alpha-quartz silicon(IV) oxide, V_O-Mg_Si associate, charge -1, spin 1/2, about C1 symmetry, nucleus: O with 2 Si at 1.62 Å, 1.62 Å from the atom with the most spin | r2SCAN on HSE06 geometries (remark: in a test radical the isotropic part was over 25% off the all-electron value) | ¹⁷O isotropic hyperfine coupling constant: -85.6 MHz | axial component of the ¹⁷O hyperfine tensor, (A∥ − A_iso)/2: -6.97 MHz